Calculated properties

PBEsol on r²SCAN geometries run on Ni₃Si [Pm-3m], Fe in solid solution, chemical potentials bounded by the elemental phases or spontaneous vacancy formation, competing compounds not considered (remark: not checked against measurements) finished: equilibrium E_a for interstitial diffusion from the ground-state site, Ni-rich = 4.42 eV, equilibrium E_a for interstitial diffusion from the ground-state site, Si-rich = 4.63 eV
RPBE//rev-vdW-DF2 run on HCl* on Si-precovered Ni-terminated δ-Ni₂Si(100) (cell axes ordered b < a < c, 15.3 Si per nm²), 1.05 nm² surface supercell (remark: the same calculation in rev-vdW-DF2 missed its lab check on clean surfaces; an adsorbed state may be short-lived; it binds differently on the clean surface) finished: adsorption energy difference from the bare surface (positive if weaker) = 0.13 eV
PBEsol on r²SCAN geometries run on NiSi₂ [Fm-3m], substitutional Hf on the Si site, chemical potentials bounded by the elemental phases or spontaneous vacancy formation, competing compounds not considered (remark: not checked against measurements) finished: solution energy of Hf under Ni-rich conditions, relative to bulk Hf = -0.36 eV, solution energy of Hf under Si-rich conditions, relative to bulk Hf = 0.32 eV
ωB97M-V//r²SCAN+rVV10 run on unpassivated MgO(100) surface, reaction Si2Cl6 → SiCl3* + SiCl3* (dissociative adsorption; SiCl3 = trichlorosilyl), surface cell area 1.41 nm² (remark: r2SCAN+rVV10 missed its lab check on barriers) finished: forward barrier from the beginning of the reaction path = 0.72 eV, saddle-point energy relative to the separated reactants = 0.15 eV, reverse barrier (from the adsorbed state) = 2.04 eV, overall reaction barrier, maximum energy rise from any state to a subsequent state = 0.72 eV
harmonic transition-state theory on rev-vdW-DF2 run on reaction Al(dmap)I2* → Al(dmap)I* + I* on Al/Ni-terminated NiAl(110), dmap: 1-dimethylamino-2-propoxide (remark: this method missed its lab check on barriers; a bond is so stretched that an adsorbate may be little more than its pieces; the barrier may be too low, as DFT didn't follow the whole path) finished: log10 k_f(200 °C) in s⁻¹ = 11.9, log10 k_f(300 °C) in s⁻¹ = 12.0, log10 k_f(400 °C) in s⁻¹ = 12.1
r²SCAN ΔSCF on r²SCAN+rVV10 geometries run on hydroxylated anatase TiO₂ (001) facet with 4.7 singly coordinated OH groups per nm², O atom (in C2H3O2; bonded to C, and to Ti of the surface) of the adsorbed product of the step OH* + AcOH → OAc* + H2O, coverage 0.78 × 10¹⁴ cm⁻² (remark: not checked against measurements; the real surface's full reconstruction is left out; the product may have lower forms) finished: O 1s XPS chemical shift referenced to the O atom bonded to C in the free AcOH molecule = -0.79 eV, O 1s BE shift, initial-state part (reference: O bonded to C in gas-phase AcOH) = 1.55 eV, final-state contribution to the O 1s core-level shift relative to O bonded to C in gas-phase AcOH = -2.34 eV
r²SCAN ΔSCF on r²SCAN+rVV10 geometries run on pristine (10-10)-oriented slab of wurtzite-phase ZnO, surface Zn atom (bonded to 3 O, and to F of the adsorbate; level with the adsorbate-free surface's top heavy atom) beside reacted ClF3 (split into ClF2 (on O and Zn) and F (on Zn)), coverage 0.75 × 10¹⁴ cm⁻² (remark: its lab check passed, but had no case like this; other products may be lower) finished: Zn 2p3/2 chemical shift referenced to the substrate's own Zn 2p3/2 line = 0.16 eV, Zn 2p3/2 core-level shift excluding final-state screening, relative to the same line of the substrate = -0.22 eV, relaxation contribution to the Zn 2p3/2 chemical shift with respect to the substrate peak = 0.38 eV
RPBE-D3(0) on r²SCAN+rVV10 geometries run on one silicon atom on suspended monolayer 1H-WS₂ with a single top-side sulfur vacancy (remark: r2SCAN+rVV10 missed the one such barrier measured; bonds of the sheet break open; partly strain, at r2SCAN+rVV10's lattice constant) finished: E_TS for permeation (relative to the free atom) = 0.86 eV, penetration TS energy referenced to an adatom on the defect-free sheet = 2.27 eV
r2SCAN meta-GGA run on amorphous In-Zn oxide (In:Zn = 5:1), In atom (bonded to 6 O; 3.94 Å from the defect) at an O vacancy holding one H (charge -1; as H on metal; the missing O was bonded to 4 In; nearest metals In at 2.0 Å, In at 2.2 Å, In at 2.3 Å, In at 2.4 Å and Zn at 3.3 Å) (remark: such values missed their lab check, which had only other elements; a learned potential made the glass; it may ionize in a larger cell; metals trap two of the electrons, and in HSE06 such forms are almost never as stable as charge +1) finished: ¹¹⁵In quadrupolar coupling constant C_Q = 195 MHz, electric field gradient asymmetry parameter = 0.45
PBE0-D3(BJ)//ωB97X-D3(BJ) run on gas-phase ligand-exchange intermediate (reactants WH(O)₂Cl + BH₃, products WH₂(O)₂ + BH₂Cl), singlet, with both the reactant and the product bonds (remark: not checked against measurements) finished: relative enthalpy at 298 K (vs. separated reactants) = -87.3 kJ/mol
r2SCAN meta-GGA run on polar Pca2₁ phase of HfO₂ with 12.5 cat.% La and F on 6.25% of anion sites, mechanically free, single Hf₂₈La₄O₆₀F₄ SQS, monodomain, long axis as 1, polarization as 3, sign of P taken from the fluorite reference (remark: not checked against measurements) finished: C44 = 81 GPa, C55 = 78 GPa, C66 = 102 GPa
r2SCAN meta-GGA run on fcc Ir symmetric tilt Σ5 (310)/[001] GB with Ta solute, solute on the Ir site 2.3 Å away from the interface plane, boundary area of 0.94 nm² per solute atom (remark: this method missed its lab check) finished: ΔE_seg (bulk Ir substitutional reference, negative = exothermic segregation) = -0.13 eV
r²SCAN+rVV10 run on Zr at the coherent interface of Cu(111) with two sheets of h-BN, substituting on the most compressed Cu site, one solute atom per 0.66 nm², matched at 1:1 surface cells, rotated by 0°, BN strained by 0.7% and 0.7% (remark: not checked against measurements; an idealized interface, with no sites tried inside the BN) finished: ΔE_seg (bulk Cu substitutional reference, negative = exothermic segregation) = -0.15 eV
optB88-vdW//rev-vdW-DF2 run on H₂(ads) → 2 H(ads) on Co/Si-terminated CoSi(100), Cl precoverage 8.5 nm⁻², 1.17 nm² surface supercell (remark: not checked against measurements; the surface itself rearranges) finished: Δ_rE for separately adsorbed species = 0.13 eV
r²SCAN ΔSCF on r²SCAN+rVV10 geometries run on bare monoclinic HfO2(-111), C atom (bonded to H and 2 C; one of 4 alike) of intact adsorbed MgCp2, coverage 0.76 per nm² (remark: its lab check passed, but had no case like this; partly dissociated, with a bond stretched by over 18%) finished: C 1s binding energy (referenced to the vacuum level of the adsorbate-free surface, calibrated to one measured line) = 289.16 eV
LAK with a full core hole on r²SCAN geometries run on amorphous In-Ga oxide (In:Ga = 2:1), O atom (neighbours Ga at 1.94 Å (which has 5 O), In at 2.13 Å (6 O), In at 2.23 Å (6 O), In at 2.27 Å (6 O)), defect-free, quenched sample 3, 1 eV broadening, energy scale calibrated to ZnO's measured peak (remark: such values missed their lab check; a learned potential made the glass) finished: O K-edge XANES onset energy at σ = 0.25 Mb = 532.07 eV, O K-edge XAS centroid (528–548 eV) = 538.40 eV, E_peak (O K-edge XAS, peak 1 of 2) = 534.0 eV, E_peak (O K-edge XAS, 2nd of 2 peaks) = 539.8 eV
PBEsol ΔSCF on r²SCAN+rVV10 geometries run on uncovered (111) face of rhodium, surface Rh atom (bonded to 9 Rh, and to Al of the adsorbate; level with the adsorbate-free surface's top heavy atom; one of 3 alike) beside the adsorbed product of the step AlMe2* → AlMe* + Me* (earlier: AlMe3 monomer dissociates at its bond to Me), coverage 1.01 × 10¹⁴ cm⁻² (remark: its lab check passed, but had no case like this; the product may have lower forms) finished: Rh 3d5/2 binding energy (referenced to the Fermi level, calibrated to one measured line) = 306.83 eV, Rh 3d5/2 chemical shift referenced to the substrate's own Rh 3d5/2 line = -0.39 eV
r2SCAN meta-GGA run on excess nitrogen atom in a-Ti₃₅Si₂₂N₄₃, in one cell, at the most stable site, with nearby atoms Si 1.75, Si 1.76, Si 1.77, Ti 2.26 Å away, without zero-point energy (remark: not checked against measurements; a most stable site has a host atom moved to another place, and a lower one may have been missed; a learned potential made the glass) finished: solution energy per atom at the energetically most favourable site, relative to N₂(g) = -2.00 eV
HSE06-D3(BJ)//r²SCAN+rVV10 run on hydroxylated α-cristobalite SiO₂(101) with 4.9 single silanols per nm², reaction O-Co(iPr-amd)* + H2S → O-Co(SH)* + HiPr-amd (co-reactant's ligand exchange; following O-H* + Co(iPr-amd)2 → O-Co(iPr-amd)* + HiPr-amd; the grafted Co is bonded to one O and one OH of the surface; iPr-amd = N,N'-diisopropylacetamidinato), surface cell area 1.63 nm² (remark: not checked against measurements; the reference surface isn't in its lowest form; the reference surface relaxed to a lower form) finished: adsorption energy before reaction (negative if bound) = -0.53 eV, energy of reaction between isolated reactants and isolated products = 0.31 eV, reaction energy at the most stable site found, from separated reactants to separated products = 0.27 eV, energy change from separated reactants to products still adsorbed on the surface = -0.96 eV, ΔE_des of the gaseous product = 1.27 eV
r²SCAN on HSE06 geometries run on GaP, pair made of interstitial H and substitutional Cd on the Ga site, charge -1, spin 1/2, about C3v symmetry, nucleus: Ga with 4 P at 2.36 to 2.37 Å, 2.97 Å from the atom with the most spin, mean of 3 alike (remark: this charge is never the stable one) finished: net spin within the atom's Voronoi cell = 0.005 electrons
r2SCAN meta-GGA run on diffusion of the pair of substitutional B and a vacancy on Si sites in bulk MnP-type NiSi (remark: not checked against measurements) finished: E_mig = 0.87 eV
LAK on r²SCAN geometries run on amorphous In-Zn oxide (In:Zn = 1:1), H atom (of a hydroxyl; nearest O at 0.974 and 2.02 Å; its O has Zn at 2.04 Å (which has 4 O), Zn at 2.11 Å (5 O), Zn at 2.14 Å (4 O)) at interstitial H (charge -1; as a hydroxyl; nearest metals Zn at 2.4 Å, Zn at 2.5 Å, Zn at 2.6 Å, Zn at 2.8 Å and In at 3.3 Å) (remark: such values missed their lab check, which had only other elements; a learned potential made the glass; it may ionize in a larger cell; metals trap two of the electrons, and in HSE06 such forms are almost never as stable as charge +1) finished: NQCC C_Q for ²H = 0.271 MHz, electric field gradient asymmetry parameter = 0.04
RPBE ΔSCF on r²SCAN+rVV10 geometries run on uncovered (0001) face of ruthenium, P atom (bonded to 3 Cl, and to Ru of the surface) of intact adsorbed PCl3, coverage 0.99 × 10¹⁴ cm⁻² (remark: its lab check passed, but had no case like this; at best metastable, as a reacted form is lower) finished: P 2p3/2 binding energy (referenced to the Fermi level, calibrated to one measured line) = 131.24 eV
ωB97M-V/SMD//B3LYP-D4 run on hydrolytic cleavage of the silicon–carbon bond of the low-k organosilicate model compound Si(OH)₃-CH₃ by H₃O⁺ in aqueous acid, 1 further explicit water, etchant at 1 mol/L, dissociative path (remark: this method missed its lab check; in ωB97M-V/SMD it lies below a neighboring minimum, so is no barrier from that side; with so few waters the separated reactants lie too high, so the etchant seems too reactive) finished: G_rel of the 2nd TS (H transfer, 25 °C, reference: reactants at infinite separation) = 131.1 kJ/mol
r²SCAN+rVV10 run on short-circuited capacitor of tetragonal P4mm PbTiO₃(001) with O-terminated IrO₂(110) electrodes, 11 cation planes thick, ending in TiO2, rutile IrO2 strained to fit the film, abrupt single-domain model (remark: not checked against measurements; an electrode reconstructed; a band edge is near the Fermi level in r2SCAN+rVV10, so carriers may spill into the film) finished: zero-field P_⊥ of the film-center structure = 79.5 μC/cm2, dielectric displacement at the film centre = 78.2 μC/cm2
HSE06 hybrid DFT run on theta-Al₂O₃, pair made of substitutional Si on the Al site and substitutional Mg on the Al site, charge +1, spin 1/2, on the Al site with 4 O at a mean 1.77 Å and the Al site with 6 O at a mean 1.93 Å, about C1 symmetry, nucleus: Al with 6 O at 1.87 to 1.96 Å, 1.96 Å from the atom with the most spin (remark: HSE06, which gave the structure, may spread the hole too far) finished: ²⁷Al C_Q = 4.59 MHz, asymmetry parameter η = 0.38, net spin within the atom's Voronoi cell = -0.006 electrons, s-orbital spin population in the atom's PAW sphere = -0.002 electrons, spin-up minus spin-down p occupation in the atom's PAW sphere = -0.004 electrons, integrated d spin density inside the atomic PAW sphere = -0.002 electrons
r²SCAN+rVV10 run on scandium-doped tetragonal HfO₂ (space group P42/nmc) with Sc on 6.25% of its cation sites and compensating vacancies on 1.56% of its O sites, epitaxial constraint: polar phase (111), biaxial strain -3%, orientation of lowest energy for this phase, 1 SQS, Hf₃₀Sc₂O₆₃ (remark: this method missed its lab check; the tetragonal cell is distorted, and is tetragonal only on average) finished: total energy relative to the ferroelectric orthorhombic (Pca2_1) film = -27.8 meV per formula unit
HSE06 hybrid DFT run on A-La₂O₃, substitutional Fe on the La site, charge +3, spin 2, about C1 symmetry, nucleus: O with 1 Fe at 1.71 Å and 3 La at 2.47 to 2.50 Å, 1.71 Å from the atom with the most spin (remark: this charge is never the stable one; a lower, rearranged state exists) finished: isotropic ¹⁷O hyperfine constant A_iso = -5.92 MHz, ¹⁷O anisotropic hfi parameter (A∥ − a)/2 = 7.40 MHz, eQV_zz/h at the ¹⁷O nucleus = -9.17 MHz, asymmetry parameter η = 0.15, net spin within the atom's Voronoi cell = 0.003 electrons, s-orbital spin population in the atom's PAW sphere = 0.002 electrons
LC-ωPBE-D3(BJ)/SMD//B3LYP-D4 run on aqueous cleavage of the Si-O bond of Si(OSi(OH)3)2(OH)-OSi(OH)3 (a cluster model of SiO2) by H3PO4, 3 extra explicit H2O, [etchant] = 1 M, associative pathway (remark: this method missed its lab check; the change with temperature is unreliable) finished: log10 of the pseudo-first-order Eyring rate constant per bond in s⁻¹ at 80 °C and 1 mol/L etchant = 0.8, log10 of the pseudo-first-order Eyring rate constant per bond in s⁻¹ at 160 °C and 1 mol/L etchant = 0.5
HSE06 hybrid DFT run on rutile O₂Sn, substitutional Ag on the Sn site, charge -1, spin 1, about D2h symmetry, nucleus: Sn with 6 O at 2.02 to 2.08 Å, 3.71 Å from the atom with the most spin, mean of 4 alike (remark: the isotropic part lacks core polarization) finished: A(¹¹⁹Sn) principal value (smallest in magnitude) = 14.5 MHz, ¹¹⁹Sn hyperfine A-tensor eigenvalue with the second-largest absolute value = 20.9 MHz, largest-magnitude ¹¹⁹Sn A-tensor principal component = 21.9 MHz
r2SCAN meta-GGA run on excess nitrogen atom in a-Ta₅₀Si₂₀N₃₀, one model cell, saddle point controlling the easiest unbounded migration path, neighbouring Si (1.69 Å) and Ta (1.98, 2.05 Å), no ZPE (remark: not checked against measurements; exchange with the host's own atoms wasn't searched, and may be easier; for H in metallic glasses such barriers are mostly above the measured ones; a learned potential made the glass) finished: E_a,perm (per atom, vs. N₂ gas) = 0.92 eV, diffusion energy barrier = 2.47 eV
r²SCAN+rVV10 run on Ge(111) bearing one Cl per top Ge atom, following adsorption of 1.6 Cl per nm², removal of one surface atom as GeCl(g), surface unit cell of 1.25 nm² (remark: not checked against measurements; a rebuilt layer, which a real surface needn't reach; an upper bound) finished: lowest removal energy found among the sites, with any ligands supplied by the surface = 3.86 eV